DFT results

gaseous NiF2, name: nickel difluoride / ωB97M-V without VV10//ωB97X-D3(BJ) / permanent electric dipole moment 0.00 D
bare TiN(100) surface, MoCl5 adsorbed on a full inhibitor layer of 3-hexyne (bound by hexyne → C6H9* + ½ H2; 2.8 per nm²), 1.78 nm² supercell / transition-state theory on r²SCAN+rVV10 (remark: not checked against measurements; with estimated vibrations) / Arrhenius E$_{a}$ for molecular desorption at 400 °C 2.90 eV / log10 of the desorption prefactor of the molecularly adsorbed species in s⁻¹ at 400 °C 19.3 / base-10 logarithm of the rate constant for desorption of the intact molecule in s⁻¹ at 250 °C -8.7 / base-10 logarithm of the rate constant for desorption of the intact molecule in s⁻¹ at 400 °C -2.4 / base-10 logarithm of the rate constant for desorption of the intact molecule in s⁻¹ at 550 °C 1.5
clean Cu(111), reaction [C5H7O2]* + Hf(NMe2)4 → NMe2* + [C5H7O2]Hf(NMe2)3* (Hf(NMe2)4 = tetrakis(dimethylamido)hafnium) at a full inhibitor layer of acetylacetone (enol) (bound by Hacac → C5H7O2* + ½ H2; 2.7 per nm²), surface cell area 1.48 nm², p = 10 Pa / transition-state theory on rev-vdW-DF2//r²SCAN+rVV10 (remark: not checked against measurements; an unconfirmed saddle; includes a rearrangement of the surface; with estimated vibrations) / k$_{B}$ T² d ln k/dT for the reaction from the adsorbed state at 250 °C 0.85 eV / log10 k$_{fwd}$ (k$_{fwd}$ in s⁻¹, adsorbed reactant) at 250 °C 4.9 / log10 of the forward rate per site in s⁻¹ at 250 °C, ignoring the reverse reaction -3.3
decomposition of surface-bound Ta(CH$_{2}$)(CH$_{3}$)$_{2}$Cl$_{2}$ to surface-bound Ta(CH$_{3}$)$_{2}$Cl$_{2}$ and CH$_{2}$ on aluminum-terminated Al$_{3}$Ta(110) / RPBE//rev-vdW-DF2 (remark: this method puts whole depositions too far uphill) / reaction energy with each species adsorbed separately -0.48 eV
clean a-InGaZnO$_{4}$ slab, Si atom (bonded to 4 Cl, and to O of the surface) of intact adsorbed SiCl4, adsorbed at a surface density of 0.86 × 10¹⁴ per cm² / HSE06 ΔSCF on r²SCAN+rVV10 geometries (remark: not checked against measurements; one small patch, and a learned potential made the glass; at best metastable, as a reacted form is lower) / Si 2p3/2 core-level shift with respect to Si bound to 4 Cl atoms in gaseous SiCl$_{4}$ -0.80 eV
CH$_{3}$CH(CH$_{3}$)NCHCHNH adsorbed on the Ni/Si termination of NiSi(111) / detailed balance with unit sticking on r²SCAN+rVV10//rev-vdW-DF2 (remark: the same calculation in rev-vdW-DF2 missed its lab check on binding energies; the surface itself rearranges) / log10 k$_{des}$(200 °C) in s⁻¹ -23.1 / log10 k$_{des}$(300 °C) in s⁻¹ -15.5 / log10 k$_{des}$(400 °C) in s⁻¹ -10.2
Ba$_{2}$Bi (I4/mmm, tetragonal), after r2SCAN structural relaxation / LAK + Boltzmann transport with a constant relaxation time (remark: the same calculation in r2SCAN missed its lab check on Hall coefficients for a constant mean free path; without dispersion, so weakly bound layers or chains may lie too far apart; the mean Hall coefficient's sign depends on the scattering that is assumed; so anisotropic that a polycrystal's value can lie far from the mean) / ordinary low-field Hall coefficient R$_{H}$ for B ∥ a at 295 K (negative for electrons) 15.4 ×10⁻¹⁰ m³/C / low-field ordinary Hall coeff. (295 K, B ∥ c, n-type negative) -3.95 ×10⁻¹⁰ m³/C / ordinary R$_{H}$ at 295 K (low-field limit, directional average, negative if electron-like) 8.98 ×10⁻¹⁰ m³/C
monoclinic HfO2 (P21/c), F on O's site, charge 0, spin 1/2, on the O site with 3 Hf at a mean 2.08 Å, about C1 symmetry, nucleus: Hf with 7 O at 2.06 to 2.28 Å, 3.27 Å from the atom with the most spin / hybrid DFT (HSE06) (remark: hardly checked against measurements for such a metal; the orbital term is left out, and may be large; the isotropic part lacks core polarization) / Hf-177 isotropic HFCC -6.55 MHz / dipolar ¹⁷⁷Hf hyperfine coupling constant T (A∥ = a$_{iso}$ + 2T) 2.33 MHz
reaction step from Al(CH$_{3}$)$_{3}$* and MoI$_{4}$* to Al(CH$_{3}$)$_{3}$I* and MoI$_{3}$* on the Mo(110) facet / harmonic transition-state theory on RPBE//rev-vdW-DF2 (remark: an adsorbate has partly split; a pose with a barely broken bond is lower; a bond is so stretched that an adsorbate may be little more than its pieces; close to its periodic image, so may depend on the cell's size; a lower minimum than the products' lies just after the saddle; only an estimate, as no saddle converged; a reactant or product has no intact minimum) / log10(k$_{rev}$/s⁻¹) at 300 °C, per site at unit coverages 8.8
RhAl (Pm-3m), Ti on Rh's site / RPBE (remark: it's magnetic in only some functionals) / μ_Ti of the defect atom (local, > 0 if aligned with the cell moment) 0.99 Bohr magnetons
Al$_{2}$O$_{3}$(0001) (α phase, clean surface), surface O atom (bonded to H and 3 Al; 0.1 Å below the adsorbate-free surface's top heavy atom) beside reacted HCl (split into Cl (on Al) and H (on O)), adsorbed at a surface density of 0.73 × 10¹⁴ per cm² / r²SCAN+rVV10 (remark: other products may be lower) / internuclear distance of the oxygen-hydrogen bond 0.97 Å / smallest bond length d(O–Al) 1.87 Å / longest O–Al bond 2.08 Å
NbP (I4$_{1}$md, tetragonal), freestanding 1.09 nm (112) film, thickness: 10 atomic layers, surfaces: nonequivalent, top termination: Nb / DFT (r2SCAN) (remark: this method missed its lab check on elements' work functions; magnetic here, unlike the bulk, perhaps spuriously) / average work function of the top and bottom surfaces 4.08 eV